Simulation summary

Formula	System	Functional	Remark	Mean energy of the third-lowest minority-spin Mo d level in the conduction band (above the valence band edge) [eV]	Bottom of the third-lowest minority-spin Mo d level in the conduction band (above the valence band edge) [eV]	Top of the third-lowest minority-spin Mo d level in the conduction band (above the valence band edge) [eV]	Filling of the third-lowest minority-spin Mo d level in the conduction band [%]	Share on Mo of the third-lowest minority-spin Mo d level in the conduction band [%]
Mo-doped ZnO (P63mc, 2.08% of Zn sites substituted, 8.8×10²⁰ cm⁻³)	periodically repeated neutral dopants, lattice constants fixed at the undoped r2SCAN values, no SOC	r2SCAN	not checked against measurements	3.93	3.74	4.23	0.0	49